Q: What does r²SCAN give for Cl3 La5 O10 Se2 (C2/m, No. 12)?
A: The electron effective mass is 3.20 m0.

Task: estimate the r²SCAN result for Sr6Y2Al4O15 (C2).
Answer: electron effective mass 0.45 m0

Task: estimate the r2SCAN+rVV10 result for Bi2 Se4 Zn1 (C2/m, No. 12).
Answer: electron effective mass 0.27 m0

Task: estimate the r2SCAN+rVV10 result for antimony(III) phosphate (Pnma, No. 62).
Answer: electron effective mass 1.80 m0

Task: estimate the r2SCAN+rVV10 result for K1 Na1 Se3 Zr1 (C2/c, No. 15).
Answer: electron effective mass 1.20 m0

Task: estimate the r2SCAN+rVV10 result for KSr2PuBr8 (P2/m).
Answer: electron effective mass 35.00 m0

Q: What does HSE give for monoclinic tricobalt tetraselenide?
A: The electron effective mass is 0.52 m0.

Q: What does r²SCAN give for K3 Mo3 O12 Sc1 (Pca2₁, No. 29)?
A: The electron effective mass is 5.50 m0.

Q: What does r²SCAN give for RbKSc2S4 (P-6m2)?
A: The electron effective mass is 0.77 m0.

Task: estimate the r²SCAN result for Li2CuO2 (C2/m).
Answer: electron effective mass 4.60 m0

Q: What does r2SCAN+rVV10 give for C₁₆H₁₂N₂OS (P1̄, No. 2)?
A: The electron effective mass is 12.00 m0.

Task: estimate the r2SCAN+U result for FrRa2Ni2F9 (R3m).
Answer: electron effective mass 13.00 m0